Calculated properties

Formula & Case & Functional & Remark & Gallium-71 quadrupolar coupling magnitude C_Q averaged across 14 sites where the atom is gallium [MHz] & Smallest magnitude of the ⁷¹Ga quadrupole coupling constant C_Q over 14 sites where the metal is Ga [MHz] & max abs(C_Q) of ⁷¹Ga for 14 sites with Ga as that atom [MHz] & 1σ dispersion of the absolute quadrupole coupling constant C_Q of gallium-71 over 14 sites occupied by gallium [MHz] \\
\hline
amorphous InGaZnO4 (cooled at 3 K/ps) & metal with a share of the trapped electrons at an O vacancy holding one H (charge -1; with two electrons trapped on metals) & DFT (r2SCAN) & such values missed their lab check; a learned potential made the glass; most sites may ionize in a larger cell; some sites include a lasting rearrangement of the glass; most sites are probably less stable than at charge +1 & 22.6 & 8.8 & 50.7 & 10.8 \\